Calculated properties

Compound; Case; Functional; Remark; Electron-impact ionization rate coefficient (Maxwellian electrons, kT = 2 eV) [m³/s]; Electron-impact ionization rate coefficient (Maxwellian electrons, kT = 3 eV) [m³/s]; Electron-impact ionization rate coefficient (Maxwellian electrons, kT = 5 eV) [m³/s]; Electron-impact ionization rate coefficient (Maxwellian electrons, kT = 10 eV) [m³/s]
gaseous Si(SH)4; name: tetrakis(sulfanyl)silane; binary-encounter-Bethe (BEB) theory on G0W0 levels//ωB97X-D3(BJ); not checked against measurements; 6.8e-16; 5.4e-15; 3.3e-14; 1.6e-13
gaseous Mn(NH2)(CO)3; name: amidotricarbonylmanganese; binary-encounter-Bethe (BEB) theory on G0W0 levels//ωB97X-D3(BJ); not checked against measurements; 4.8e-16; 3.2e-15; 1.9e-14; 9.7e-14